When Mn at the (11-22)[1-100] symmetric tilt grain boundary in hcp Ru (1.06 solute atoms per nm²) is calculated with r2SCAN meta-GGA (remark: this method missed its lab check; the functionals disagree on the sign), the segregation energy from its most stable site in bulk Ru (negative if bound) (most stable site) is -0.18 eV.